DFT results

| Compound | Space group | Method | Result |
|---|---|---|---|
| ScPd7Sb2 | I4/mmm | r²SCAN | resistivity times mean free path along worst axis 22.1 ×10⁻¹⁶ Ω m² |
| Ba2BiTcO6 | #87 | r²SCAN | volume 15.3 Å³ per atom |
| KMnPaO5 | #15 | r2SCAN+U | electrons per atom (filled shells, K 3p) 6.0; band centre from the valence band top (filled shells, K 3p) -12.33 eV; electrons per atom (filled shells, Mn 3d) 4.8; band centre from the valence band top (filled shells, Mn 3d) -4.29 eV; electrons per atom (filled shells, Pa 6d) 1.6; band centre from the valence band top (filled shells, Pa 6d) -4.15 eV |
| Pt2Cu3Zn | #65 | r²SCAN | plasma frequency 6.08 eV; rms Fermi velocity 7.91 ×10⁵ m/s; resistivity times mean free path 11.2 ×10⁻¹⁶ Ω m²; lowest plasma frequency 5.81 eV; highest plasma frequency 6.43 eV; resistivity times mean free path along best axis 9.83 ×10⁻¹⁶ Ω m² |
| Fe2OF3 | #31 | r2SCAN+U shifted to the HSE06 gap | calculated onset above band gap 0.10 eV; onset of direct absorption at 10 per μm 3.30 eV; direct absorption at 589 nm 0.00 per μm; efficiency of an ideal solar cell 0.5 μm thick by direct absorption 16.1 % |
| FrLiZnPo2 | I-4m2 | r2SCAN+rVV10 shifted to the HSE06 gap | calculated onset above band gap 0.08 eV; onset of direct absorption at 10 per μm 2.46 eV; direct absorption at 589 nm 5.1 per μm; efficiency of an ideal solar cell 0.5 μm thick by direct absorption 30.4 % |
| Ba2FeInO5 | #36 | r2SCAN+U | net magnetic moment 0.00 μB per atom |
| SrCu2Sb2O4Se2 | #139 | r2SCAN+rVV10 | mean Bader basin volume (Sr) 15.5 Å³; mean Bader basin volume (Cu) 12.5 Å³; mean Bader basin volume (Sb) 19.1 Å³; mean Bader basin volume (O) 13.8 Å³; mean Bader basin volume (Se) 25.8 Å³ |
| Zr2Ni4AlSb | #164 | r²SCAN | reflectance (450 nm) 50 %; reflectance (550 nm) 49 %; reflectance (633 nm) 46 %; reflectance (650 nm) 45 % |
| Ca2PtGe2 | P4/mbm | r²SCAN | electrons per atom (filled shells, Pt 5d) 9.1; band centre from the Fermi level (filled shells, Pt 5d) -3.56 eV; electrons per atom (filled shells, Ge 4s) 1.6; band centre from the Fermi level (filled shells, Ge 4s) -8.82 eV; electrons per atom (filled shells, Ge 4p) 3.5; band centre from the Fermi level (filled shells, Ge 4p) -2.80 eV |
| Y4Se2S | R-3m | r2SCAN+rVV10 | mean Bader basin volume (Y) 21.2 Å³; mean Bader basin volume (Se) 30.7 Å³; mean Bader basin volume (S) 26.7 Å³ |
| Mo2ZnC | #160 | r²SCAN | formation energy -0.02 eV per atom |
| Ba6PuO8 | #225 | r2SCAN+U | mean Bader charge (Ba) 1.51 e; mean Bader charge (Pu) 2.33 e; mean Bader charge (O) -1.42 e |
| YPt2Sn | #63 | r²SCAN | states at Fermi level with spin-orbit coupling 0.31 per eV per atom |
| La2TiRh4Ge3 | #115 | r²SCAN | bulk modulus 139 GPa |
| ZnVSi2O6 | #15 | r2SCAN+U shifted to the HSE06 gap | refractive index at 589 nm (at 3° from a) 1.73; refractive index at 589 nm (along b) 1.75; refractive index at 589 nm (nearly perpendicular to the ab plane) 1.79 |